Calculations on yttrium gallium selenide (Y₆GaSe₅) in C2/m with r²SCAN+rVV10 yield a net magnetic moment μ of 0.0 μB per atom.

Calculations on CaAgBi intermetallic in P6₃/mmc with r2SCAN meta-GGA yield a net magnetic moment μ of 0.0 μB per atom.

With r2SCAN meta-GGA, we obtain for Eu4In2N in I41/amd a net magnetic moment μ of 0.0 μB per atom.

With r²SCAN+D4, we obtain for CuNb₄Se₆Te₂ in C2/m a net magnetic moment μ of 0.0 μB per atom.

Calculations on Rh3Zn2Ga in Cmmm with r2SCAN meta-GGA yield a net magnetic moment μ of 0.0 μB per atom.

Calculations on lanthanum magnesium molybdenum oxide (La₄MgMo₂O₁₂) in C2/m with r²SCAN+U yield a net magnetic moment μ of 0.0 μB per atom.

Calculations on CsScW2O8 in P-3m1 with r2SCAN meta-GGA yield a net magnetic moment μ of 0.0 μB per atom.

With r2SCAN meta-GGA, we obtain for FeZn₂ intermetallic in I4/mmm a net magnetic moment μ of 0.9 μB per atom.